{"formula": "tantalum at the coincidence-lattice interface between the (110) face of Mo and the (001) face of TiN", "case": "one solute atom per 0.84 nm², matched at 12:10 surface cells, rotated by 26.2°, TiN strained by -1.9% and -4.1%", "xc": "PBEsol", "remark": "not checked against measurements; an idealized interface, with no sites tried inside the TiN", "segregation energy at the preferred site with respect to the substitutional position in bulk Mo (negative = exothermic) [eV]": -0.09}
{"formula": "InGaZnO4 (amorphous, low density, 5.24 g/cm³)", "case": "O atom (bonded to 1 In, 1 Ga and 1 Zn; 2.75 Å from the defect) at an O vacancy (charge +2; the missing O was bonded to 1 Ga and 2 Zn; nearest metals Zn at 1.9 Å, Zn at 2.0 Å, Ga at 2.2 Å, Zn at 3.3 Å and Ga at 3.5 Å)", "xc": "r2SCAN", "remark": "not checked against measurements; a learned potential made the glass; without the cell's charged background, about 0.2 eV higher per unit of positive charge; with the core hole its sign may differ", "initial-state contribution to the O 1s binding energy shift from the average over O atoms in the defect-free film [eV]": 0.32, "O 1s binding energy shift without final-state effects, relative to the same atom in the absence of the defect [eV]": 0.38}
{"formula": "tricarbonyl(2,3-dimethylbutadiene)ruthenium adsorbed on β-Si3N4(0001) with 6.0 F and 6.0 NH per nm²", "case": "coverage 0.67 per nm², intact", "xc": "rev-vdW-DF2//r2SCAN+rVV10", "remark": "not checked against measurements", "adsorbate binding energy Eb (more negative = stronger binding) [eV]": -0.50}
{"formula": "a 2-atom Mo cluster on Si(110), with one H on each top Si atom", "case": "lowest form found, including any reaction with the surface", "xc": "r2SCAN+rVV10", "remark": "this method missed its lab check; it reacts with the surface, and a lower structure may well be missing", "energy gain per atom on clustering of isolated adatoms (positive if clustering is favourable) [eV]": 0.34, "formation energy per atom with respect to bulk metal [eV]": 2.70, "binding energy per atom relative to free atoms (positive = bound) [eV]": 3.29}
{"formula": "Ag at the Σ3 [1-10] symmetric tilt grain boundary with (111) boundary plane in bcc Mo", "case": "substituting for Mo, 5.82 solute atoms per nm²", "xc": "LAK + Landauer transport", "remark": "the same calculation in r2SCAN missed its lab check on pure metals' clean boundaries; may not be converged", "increase in resistance-area product over the clean boundary [fΩ m²]": 0.619, "RA product [fΩ m²]": 1.43, "1 − T̄ (T̄ = mean electron transmission probability) [%]": 62.3, "areal Landauer conductance [×10¹⁵ S/m²]": 0.4372}
{"formula": "amorphous oxide with a metal composition of In:Ga:Zn = 3:1:2", "case": "In atom (with a share of the trapped electrons; neighbours O at 2.05, 2.18, 2.23 and 2.25 Å; nearest metal In at 2.88 Å; 5.35 Å from the defect) at interstitial H (charge -1; as a hydroxyl; nearest metals Zn at 2.3 Å, Zn at 2.5 Å, In at 2.8 Å, In at 2.8 Å and Zn at 2.9 Å)", "xc": "r2SCAN", "remark": "not checked against measurements; a learned potential made the glass; it may ionize in a larger cell; metals trap two of the electrons, and in HSE06 such forms are almost never as stable as charge +1; without the cell's charged background, about 0.2 eV higher per unit of positive charge; with the core hole its sign may differ", "initial-state contribution to the In 1s binding energy shift from the average over In atoms in the defect-free film [eV]": -0.06, "In 1s binding energy shift without final-state effects, relative to the same atom in the absence of the defect [eV]": 0.16}
{"formula": "theta-aluminum(III) oxide", "sg": "#12", "case": "Al monovacancy (V_Al), charge 0, spin 3/2, on the Al site with 4 O at a mean 1.77 Å, about C2 symmetry, nucleus: Al with 6 O at 1.82 to 1.95 Å, part of the defect, 3.58 Å from the atom with the most spin", "xc": "r2SCAN on HSE06 geometries", "remark": "the ground state is unsure; the isotropic part lacks core polarization", "²⁷Al isotropic hyperfine coupling constant [MHz]": -7.35, "b(²⁷Al) = (A∥ − A_iso)/2 [MHz]": 0.30}
{"formula": "α-quartz SiO2", "sg": "P3221", "case": "Nb on Si's site, net spin 0 μB at charge +1 and 1 μB at charge 0", "xc": "HSE06", "total mass-weighted distortion ΔQ (+1/0) [amu^½ Å]": 3.22, "max. atomic displacement, +1/0 [Å]": 0.33}
{"formula": "the third transition state in the aqueous cleavage of the Ge-O bond of GeCl(OH)2-OGeH3 (a cluster model of GeO2) by water", "case": "3 further explicit waters, in pure water, associative path; at this point: H transfer", "xc": "B3LYP-D4/C-PCM", "Ge–O(leaving group) distance [Å]": 1.870, "magnitude of the unstable-mode frequency [cm⁻¹]": 574}
{"formula": "the gas-phase ion-pair formation e⁻ + HfOF2 → HfOF⁺ + F⁻ + e⁻", "xc": "r2SCAN-D4//ωB97X-D3(BJ)", "remark": "not checked against measurements", "reaction threshold energy from thermochemistry at 0 K [eV]": 10.85}
{"formula": "magnesium monoxide (MgO)", "sg": "#225", "case": "in shear on (111) along [-1-12], other stresses relaxed", "xc": "RPBE", "remark": "the same calculation in r2SCAN missed its lab check; in r2SCAN an instability sets in before the peak", "theoretical shear strength at the first true-stress peak [GPa]": 12.3}
{"formula": "4H-SiC", "sg": "P63mc", "case": "interstitial C, 4H polytype, charge +1, spin 1/2, about C1 symmetry, nucleus: Si with 4 C at 1.82 to 1.87 Å, 1.82 Å from the atom with the most spin", "xc": "DD-PBE0 on HSE06 geometries", "spin density integrated over the atom's Voronoi cell [electrons]": 0.025}
{"formula": "atomic Cl adsorbed on bare WC(0001), ending in W", "case": "coverage 1.14 per nm²", "xc": "rev-vdW-DF2", "remark": "the same calculation in r2SCAN+rVV10 missed its lab check", "adsorbate binding energy Eb (more negative = stronger binding) [eV]": -4.62, "binding energy relative to ½ Cl2 (negative = more stable than ½ Cl2) [eV]": -3.21}
{"formula": "Ge", "sg": "Fd-3m", "case": "interstitial He at the coherent twin boundary on (111), charge 0", "xc": "PBEsol on rescaled r2SCAN geometries (VASP)", "remark": "not checked against measurements", "segregation energy at the lowest-energy site in the fault (negative = bound) [eV]": -0.246}
{"formula": "zincblende AlN with 16.7% Lu cation substitution", "case": "stress-free, one quasi-random Al40Lu8N48 cell", "xc": "r2SCAN+rVV10", "mean atomic charge of Al from Bader analysis [e]": 2.48, "mean atomic charge of Lu from Bader analysis [e]": 1.90, "mean atomic charge of N from Bader analysis [e]": -2.39}
{"formula": "yttrium-doped wurtzite Ga0.75Sc0.25N (4.17% of cation sites)", "case": "stress-free, one quasi-random Ga34Sc12Y2N48 cell, single domain", "xc": "r2SCAN", "remark": "not checked against measurements", "piezoelectric coefficient e33 [C m⁻²]": 1.62, "piezoelectric coefficient e31 [C m⁻²]": -0.51, "piezoelectric coefficient e15 [C m⁻²]": -0.27, "effective piezoelectric stress coefficient e31,f of a clamped film [C m⁻²]": -1.28}